DFT results

compound  symmetry  system  functional  remark  lowest stable charge [e]
α-aluminum(III) oxide  R3̄c, #167  La substitutional on Al neighboring a Zn substitutional on Al  hybrid DFT (HSE06)  shallow levels aren't counted  -1
monoclinic hafnium(IV) oxide  -  Ca substitutional on Hf neighboring a Sc substitutional on Hf  hybrid DFT (HSE06)  shallow levels aren't counted  -3
monoclinic ZrO2  P21/c  Ga on Zr's site next to Si on Zr's site  hybrid DFT (HSE06)  some electrons of Ga_Zr–Si_Zr(-3) may be the host's own; the host may rearrange around Ga_Zr–Si_Zr(-3); shallow levels aren't counted  -3
beta-gallium sesquioxide  C2/m, #12  C substitutional on O neighboring a N substitutional on O  hybrid DFT (HSE06)  shallow levels aren't counted  -1
ordered Hf₀.₅Zr₀.₅O₂  Pc, #7  La substitutional on Hf, compositionally ordered alloy  hybrid DFT (HSE06)  shallow levels aren't counted  -1
bixbyite In2O3  Ia-3  vacancy of In next to interstitial F  hybrid DFT (HSE06)  v_In–F_i(-2) can rearrange into a lower defect; the host may rearrange around v_In–F_i(-2); v_In–F_i can rearrange into a lower defect; shallow levels aren't counted  -2
low quartz (silicon(IV) oxide)  -  oxygen–silicon divacancy  hybrid DFT (HSE06)  v_O–v_Si(-4) may not be converged; shallow levels aren't counted  -4